Computed values

Crystal & System & Method & Remark & ΔE$_{uptake}$ of the ligand [eV] \\
\hline
F-terminated m-ZrO$_2$(-111) (18.0 F nm⁻²) & reaction Zr(OCH3)* + F* + CH3OH(g) → Zr(OCH3)2* + HF(g) at a top Zr atom (originally bonded to 6 F; already out on the surface, 6.4 Å from its lattice site), in a rebuilt form of the surface, 1.33 nm² cell & HSE06-D3(BJ)//r2SCAN+rVV10 & not checked against measurements; includes a rearrangement of the surface; the surface has many rebuilt forms, and lower ones may exist; the surface is metastable, as it has a lower form & -0.05 \\
amorphous-state AlF$_3$ & reaction Al* + TMEDA(g) → Al(TMEDA)* (TMEDA = tetramethylethylenediamine) at a top Al atom (originally bonded to 5 F), 1.39 nm² cell & RPBE//r2SCAN+rVV10 & not checked against measurements; a state may be metastable; one site of one small amorphous model & -0.48 \\